{"compound": "Tl₂ZnSiTe₄(100) surface", "space_group": "No. 121", "system": "12.5 Å film", "method": "r²SCAN", "computed band gap [eV]": 0.95}
{"compound": "NbRhCo4", "space_group": "F-43m", "method": "r²SCAN", "DOS within ~0.4 eV of EF [states/eV per atom]": 1.004, "spin polarization near EF [%]": -59.64, "largest local magnetic moment (spin contribution) [μ_B]": 1.902}
{"compound": "LaGa₃", "space_group": "No. 12", "method": "PET-OMat-S (machine-learned potential)", "lowest zone-center optical phonon frequency (negative if imaginary) [cm⁻¹]": 70.00}
{"compound": "La₂Ir₄AsP₃", "space_group": "No. 115", "system": "Si on the As site, 1 in 4", "method": "PET-MAD-S 1.6 (machine-learned potential)", "substitution energy E_sub [eV]": -0.69}
{"compound": "Pb₄SnSe₄Te", "space_group": "No. 8", "method": "r²SCAN", "a-axis lattice constant [angstrom]": 7.616, "b-axis length [angstrom]": 4.397, "length of lattice vector c [angstrom]": 18.12}
{"compound": "Nb₂Ni₇(001) surface", "space_group": "No. 12", "system": "5.9 Å film", "method": "SevenNet-l3i5 (machine-learned potential)", "surface energy σ [J/m2]": 1.71}
{"compound": "MnCoSn₄(100) surface", "space_group": "No. 97", "system": "9.6 Å film", "method": "PBEsol", "work function [eV]": 4.31}
{"compound": "Mg₃Y₂Cu(101̄0) surface", "space_group": "No. 194", "system": "15.2 Å film", "method": "SG4", "work function [eV]": 3.26}